Simulation summary

According to r²SCAN+rVV10 with independent particles and HSE06's gap, Ge4S3Te (No. 2) (gap: HSE06, wavelength: 589, thickness: 500) has a polarization-dependent absorption edge shift of 0.15 eV, an absorption coefficient at 589 nm of 18.69 per μm, a photovoltaic efficiency limit for an absorber thickness of 500 nm of 28.7 % and an independent-particle electronic dielectric constant of 12.89.
According to r²SCAN with independent particles and r²SCAN's gap, Cs4HfO4 (P21/c) (gap: own, wavelength: 532, thickness: 500) has a polarization-dependent absorption edge shift of 0.05 eV, an absorption coefficient at 532 nm of 0.00 per μm, a photovoltaic efficiency limit for an absorber thickness of 500 nm of 0.1 %, an independent-particle electronic dielectric constant of 3.27 and an Abbe's number of 26.8.
At the r²SCAN with independent particles and HSE06's gap level, NaNd5Se8 (No. 82) shows a polarization-dependent absorption edge shift of 0.12 eV, an independent-particle electronic dielectric constant of 8.05, a photovoltaic efficiency limit for an absorber thickness of 500 nm of 11.4 % and an absorption coefficient at 589 nm of 0.00 per μm.
According to r²SCAN with independent particles and HSE06's gap, Li7O6Ta (No. 146) (gap: HSE06, wavelength: 589, thickness: 500) has a polarization-dependent absorption edge shift of 0.01 eV, an absorption coefficient at 589 nm of 0.00 per μm, a photovoltaic efficiency limit for an absorber thickness of 500 nm of 0.0 %, an independent-particle electronic dielectric constant of 3.19 and an Abbe's number of 41.1.
At the r²SCAN+U with independent particles and r²SCAN+U's gap level, CuMnO2 (C2/m) shows a polarization-dependent absorption edge shift of 0.16 eV, an independent-particle electronic dielectric constant of 6.84, an absorption coefficient at 589 nm of 12.54 per μm and a photovoltaic efficiency limit for an absorber thickness of 50 nm of 14.0 %.
According to r²SCAN with independent particles and HSE06's gap, CuS2Sb (No. 62) has a polarization-dependent absorption edge shift of 0.09 eV, an independent-particle electronic dielectric constant of 11.16, a photovoltaic efficiency limit for an absorber thickness of 500 nm of 20.5 % and an absorption coefficient at 589 nm of 3.98 per μm.
At the r²SCAN with independent particles and HSE06's gap level, AlTa2O6 (P42/mnm) (gap: HSE06, wavelength: 589, thickness: 500) shows a polarization-dependent absorption edge shift of 0.07 eV, an absorption coefficient at 589 nm of 7.76 per μm, a photovoltaic efficiency limit for an absorber thickness of 500 nm of 27.9 % and an independent-particle electronic dielectric constant of 5.82.
According to r²SCAN with independent particles and HSE06's gap, CuPt-ordered AlAs2Ga (gap: HSE06, wavelength: 193, thickness: 500) has a polarization-dependent absorption edge shift of 0.08 eV, an absorption coefficient at 193 nm of 217.09 per μm, a photovoltaic efficiency limit for an absorber thickness of 500 nm of 25.4 % and an independent-particle electronic dielectric constant of 9.21.
At the r²SCAN with independent particles and HSE06's gap level, HP-Bi2O3 shows a polarization-dependent absorption edge shift of 0.42 eV, an independent-particle electronic dielectric constant of 5.87, a photovoltaic efficiency limit for an absorber thickness of 500 nm of 5.8 % and an absorption coefficient at 589 nm of 0.00 per μm.
According to r²SCAN with independent particles and HSE06's gap, CdHg2STe2 (No. 36) has a polarization-dependent absorption edge shift of 0.16 eV, an independent-particle electronic dielectric constant of 8.88, a photovoltaic efficiency limit for an absorber thickness of 500 nm of 23.3 % and an absorption coefficient at 589 nm of 8.14 per μm.
At the r²SCAN with independent particles and r²SCANh's gap level, HgSe4SiTl2 (No. 121) (gap: own, wavelength: 589, thickness: 500) shows a polarization-dependent absorption edge shift of 0.18 eV, an absorption coefficient at 589 nm of 0.23 per μm, a photovoltaic efficiency limit for an absorber thickness of 500 nm of 14.0 % and an independent-particle electronic dielectric constant of 8.05.
At the r²SCAN+rVV10 with independent particles and HSE06's gap level, chalcopyrite AgGaTe2 shows a polarization-dependent absorption edge shift of 0.18 eV, an independent-particle electronic dielectric constant of 9.22, a photovoltaic efficiency limit for an absorber thickness of 500 nm of 29.1 % and an absorption coefficient at 589 nm of 7.60 per μm. When it is measured, the electronic permittivity is 11 (chalcopyrite, along c).
According to r²SCAN with independent particles and G0W0's gap, CaTi2SnO6 (Pmn21) (gap: G0W0, wavelength: 633, thickness: 500) has a polarization-dependent absorption edge shift of 0.29 eV, an absorption coefficient at 633 nm of 0.00 per μm, a photovoltaic efficiency limit for an absorber thickness of 500 nm of 3.9 % and an independent-particle electronic dielectric constant of 5.41.
At the r²SCAN+U with independent particles and HSE06's gap level, Magnéli phase O7V4 (gap: HSE06, wavelength: 589, thickness: 100) shows a polarization-dependent absorption edge shift of 0.13 eV, an absorption coefficient at 589 nm of 20.09 per μm, a photovoltaic efficiency limit for an absorber thickness of 100 nm of 23.8 % and an independent-particle electronic dielectric constant of 7.71.
According to r²SCAN with independent particles and HSE06's gap, CaI4Sn (No. 12) (gap: HSE06, wavelength: 248, thickness: 500) has a polarization-dependent absorption edge shift of 0.39 eV, an absorption coefficient at 248 nm of 69.43 per μm, a photovoltaic efficiency limit for an absorber thickness of 500 nm of 2.7 %, an independent-particle electronic dielectric constant of 4.60 and an Abbe's number of 10.1.
According to r²SCAN with independent particles and G0W0's gap, niningerite (MgS) (gap: G0W0, wavelength: 589, thickness: 500) has a polarization-dependent absorption edge shift of 0.00 eV, an absorption coefficient at 589 nm of 0.00 per μm, a photovoltaic efficiency limit for an absorber thickness of 500 nm of 0.0 %, an independent-particle electronic dielectric constant of 4.66 and an Abbe's number of 30.7. When it is measured, the electronic permittivity is 5.11 (rock-salt).